DFT results

## MgCN2 [R-3m]
RPA@r2SCAN results
formation energy: -0.67 eV/atom
observed: formation enthalpy = -0.654 eV/atom (298 K)

## hexagonal InTe [P6₃/mmc, #194]
GGA-PBEsol results
formation energy: -0.27 eV/atom
observed: InTe (I4/mcm): formation enthalpy = -0.373 eV/atom (298 K)

## CdSiN2 [I-42d]
PET-OMAD-S (machine-learned potential) results
formation energy: -0.69 eV/atom

## rhombohedral Mo₂Nb₂C₃ [R3m, #160], 4/4 SL
SOGGA results
remark: doubtful: it includes the strain energy of another functional's geometry
formation energy: -0.34 eV/atom

## BaHOCl [P63mc]
GGA-PBEsol results
formation energy: -2.19 eV/atom
observed: BaCl2Ba(OH)2 (phase not stated): formation enthalpy = -1824.4 kJ/mol, or -2.3636 eV/atom (298 K)

## orthorhombic CoMnGe [Pnma, #62]
GGA-PBEsol results
formation energy: -0.22 eV/atom

## rhombohedral Hf₃Te₂Se [R32, #155]
optB88-vdW results
remark: doubtful: it includes the strain energy of another functional's geometry
formation energy: -0.73 eV/atom

## ZrAuGa [P63/mmc]
GGA-PBEsol results
formation energy: -0.64 eV/atom